{"compound": "Ba8Mo8O23", "space_group": "I4/mmm", "system": "double counting: fixed, bands: pbesol, kelvin: 600", "method": "PBEsol+DMFT at 600 K with a fixed double counting, paramagnetic", "energy gap from paramagnetic DMFT [eV]": 0.0, "effective mass enhancement from dynamical mean-field theory": 2.10, "γ_DMFT per f.u. [mJ/(mol K²)]": 113.7, "maximum persistent local magnetic moment along one axis in the paramagnetic state (DMFT) [Bohr magnetons]": 1.36, "largest equal-time local moment ⟨m_z²⟩^(1/2) from dynamical mean-field theory (DMFT) [Bohr magnetons]": 2.15}
{"compound": "triclinic Ba3CaGeN4", "space_group": "P-1, triclinic", "method": "r²SCAN", "enthalpy of formation [eV per atom]": -0.8}
{"compound": "orthorhombic CoMo2NiPt3", "space_group": "Cmcm, orthorhombic", "method": "r²SCAN", "enthalpy of formation [eV per atom]": -0.2}
{"compound": "SnGeO", "space_group": "C2/m", "method": "r2SCAN+rVV10", "mass density [g/cc]": 6.03, "energy relative to competing phases [meV atom⁻¹]": 81, "E_coh per atom [eV per atom]": 4.35, "DOS at the Fermi level [per eV per atom]": 0.04}